DFT results

When hexagonal Y₆FeBi₂ [P6̄2m] is calculated with r²SCAN, the theoretical bandgap is 0.00 eV.

When orthorhombic CaAuSn [Imm2] is calculated with Eliashberg theory (on r²SCAN's linear response, with PBEsol's spin-orbit correction), the λ⟨ω²⟩ (r2SCAN, with any SOC correction) is 66 meV² and the logarithmic average phonon frequency ω_log is 9.8 meV.